[r2SCAN+rVV10] Sr2PdCuAs2 (space group P-6m2), (11-20) surface, 6.3 Å film: work function φ = 3.72 eV
[PBEsol] monoclinic Nb3 Ti3 Zr1 (space group P21/m, no. 11), (110) surface, 7.7-Å-thick slab: work function φ = 3.74 eV